With HSE, we obtain for pseudowollastonite-type BaGeO$_{3}$ a calculated bandgap energy of 5.42 eV.

Calculations on YCuF6 [R-3] with HSE yield a calculated bandgap energy of 4.34 eV.

With r2SCAN+U, we obtain for Rb$_{4}$NpF$_{10}$ [I4/m] a calculated bandgap energy of 0.00 eV.

Calculations on KOsTeO$_{6}$ [P312] with HSE yield a calculated bandgap energy of 2.08 eV.

With HSE, we obtain for KNaGa$_{2}$Cl$_{8}$ [R-3] a calculated bandgap energy of 6.05 eV.

Calculations on GdB$_{6}$O$_{9}$(OH)$_{3}$ [R3c] with HSE yield a calculated bandgap energy of 7.95 eV.

With HSE, we obtain for NaAg$_{2}$AsS$_{4}$ [I-42m] a calculated bandgap energy of 2.09 eV.

With HSE, we obtain for BiVSe$_{2}$ [C2] a calculated bandgap energy of 0.00 eV.

With HSE, we obtain for C$_{10}$H$_{20}$CuN$_{2}$O$_{6}$ [P2$_{1}$/c] a calculated bandgap energy of 4.27 eV.

Calculations on BaMnCl5 [Cc] with HSE yield a calculated bandgap energy of 2.41 eV.

Calculations on MnAuTe$_{4}$ [P2/m] with HSE yield a calculated bandgap energy of 0.00 eV.

Calculations on C$_{7}$H$_{7}$N$_{5}$S [C2/c] with r2SCAN+rVV10 yield a calculated bandgap energy of 2.44 eV.

Calculations on KYPaS$_{4}$ [Imma] with r2SCAN+rVV10 yield a calculated bandgap energy of 0.51 eV.

With HSE, we obtain for AgCd2InS4 [I-42m] a calculated bandgap energy of 1.76 eV.

With r²SCAN, we obtain for W4Cr9 [R-3m] a calculated bandgap energy of 0.00 eV.

With r²SCAN, we obtain for NaBaIr [R-3m] a calculated bandgap energy of 0.00 eV.

Calculations on CsFeZrSe3 [P21/m] with HSE yield a calculated bandgap energy of 0.96 eV.

With HSE, we obtain for CaFeAmO$_{4}$ [Cmc2$_{1}$] a calculated bandgap energy of 2.80 eV.

Calculations on Mg2Mn3O7 [P-1] with r2SCAN+U yield a calculated bandgap energy of 0.92 eV.

Calculations on KVHSe$_{2}$O$_{7}$ [P2$_{1}$/m] with HSE yield a calculated bandgap energy of 3.70 eV.

Calculations on ZrSe$_{2}$I$_{2}$ [C2/m] with HSE yield a calculated bandgap energy of 1.91 eV.

Calculations on C$_{5}$H$_{7}$CdCl$_{2}$N$_{3}$O$_{3}$ [P-1] with HSE yield a calculated bandgap energy of 3.23 eV.

Calculations on CsK3Cd2Sn2 [Pm] with HSE yield a calculated bandgap energy of 0.43 eV.

Calculations on Ce(CN2)F [Cmcm] with HSE yield a calculated bandgap energy of 3.53 eV.

With HSE, we obtain for LaMoO$_{4}$ [P4/nbm] a calculated bandgap energy of 1.09 eV.

With r2SCAN+rVV10, we obtain for KSc$_{5}$Se$_{8}$ [C2/m] a calculated bandgap energy of 1.36 eV.

Calculations on KCrGeS$_{3}$ [P2$_{1}$/m] with r²SCAN yield a calculated bandgap energy of 0.94 eV.

With HSE, we obtain for PbCdMnCl$_{6}$ [P-31c] a calculated bandgap energy of 4.41 eV.

Calculations on RaSrCuO3 [C2/m] with HSE yield a calculated bandgap energy of 2.65 eV.

With r2SCAN+rVV10, we obtain for Na3Y2PuSe6 [C2/m] a calculated bandgap energy of 0.99 eV.

With HSE, we obtain for Rb$_{3}$Mn$_{2}$Br$_{4}$Cl$_{3}$ [Immm] a calculated bandgap energy of 4.94 eV.

Calculations on Ti$_{2}$Pd$_{4}$Zn$_{3}$ [C2/m] with r²SCAN yield a calculated bandgap energy of 0.00 eV.